Computed values

crystal	system	functional	remark	binding energy of the Ta 4f7/2 photoemission line (zero at the Fermi level, calibrated using one measured line) [eV]	binding energy offset of the tantalum 4f7/2 photoemission peak from the substrate's own peak [eV]
adsorbate-free Ta(110)	surface Ta atom (bonded to 10 Ta, and to Cl of the adsorbate; level with the adsorbate-free surface's top heavy atom; one of 4 alike) beside intact adsorbed MoCl5, coverage 0.81 per nm²	RPBE ΔSCF on r2SCAN+rVV10 geometries	its lab check passed, but had no case like this; at best metastable, as a reacted form is lower	22.00	0.43